DFT results

## orthorhombic Ta5W6Mo [Immm]
r²SCAN results
states at the Fermi level: 0.53 per eV per atom

## monoclinic Sc4W2Ga3C3 [C2/c]
r²SCAN results
field gradient Vzz (W): 12.4 ×10²¹ V/m²
field gradient's asymmetry (W): 0.60

## tetragonal Co4Ni4Pt5 [I4/m]
r²SCAN results
field gradient Vzz (Co): 2.43 ×10²¹ V/m²
field gradient's asymmetry (Co): 0.90
quadrupole coupling size (Co): 24.6 MHz
highest NQR line (Co): 4.82 MHz
field gradient Vzz (Ni): 2.07 ×10²¹ V/m²
field gradient's asymmetry (Ni): 0.24

## orthorhombic BaZnOSe [Cmcm]
r²SCAN results
field gradient Vzz (Se): -16.6 ×10²¹ V/m²
field gradient's asymmetry (Se): 0.72